Within r²SCAN+rVV10, the reaction P-O + CH3OH → P-OCH3 + H-O of one molecule with one P-O bond in BPSG with an atomic ratio B:P:Si = 3:2:14 (modeled as Si28B6P4O75) (at one 1.57 Å bond picked for a low product, with the attacked P bonded to 4 O, and the leaving O to 1 P and 1 Si at an angle of 151° to the bond, at the transition state) (remark: the glass is a bond-switching model; the highest of 2 saddles; the H passes by way of another atom; a higher saddle may lie on the way) is found to have an imaginary wavenumber with the rest of the glass held still of 942 cm-1, a distance from the attacked P to the leaving O of 1.59 Å, a distance from the attacked P to the molecule's O of 2.04 Å, a distance from the molecule's O to the transferred H of 1.29 Å and a distance from the leaving O to the transferred H of 3.21 Å.

Within DFT (r2SCAN), hafnium-site aluminum paired with an interstitial copper atom in monoclinic HfO2 (lowest-energy configuration for each charge state) (remark: not checked against measurements) is found to have a lowest principal value of the elastic dipole (positive if it expands the crystal) (charge 0) of -6.5 eV, a middle principal value of the elastic dipole (positive if it expands the crystal) (charge 0) of 2.1 eV and a highest principal value of the elastic dipole (positive if it expands the crystal) (charge 0) of 6.5 eV.

Sc on Sn's site in rutile SnO2 in P42/mnm (net spin 2 μB at charge +1 and 1 μB at charge 0) was studied in DD-r²SCAN + one-dimensional multiphonon theory with HSE06 coupling (remark: from an extrapolated curve; such values missed their lab check badly, and real capture can be far faster), where its direct multiphonon capture cross-section at 300 K (hole capture at charge 0) equals 1.2e-14 cm².

A Ga atom (neighbours O at 1.86, 1.96, 1.97 and 2.31 Å; H at 1.55 Å; nearest metal Zn at 2.84 Å; 1.55 Å from the defect) at an O vacancy holding two H (charge 0; as two H on metals; the missing O was bonded to 1 In and 2 Ga; nearest metals Ga at 2.0 Å, Ga at 2.2 Å, In at 2.7 Å, In at 3.4 Å and In at 3.6 Å) in amorphous In-Ga-Zn oxide (In:Ga:Zn = 3:1:1) was studied in DFT (r2SCAN) (remark: such values missed their lab check; a learned potential made the glass), where its quadrupole coupling C_Q of ⁷¹Ga equals -35.2 MHz and its field-gradient asymmetry η equals 0.35.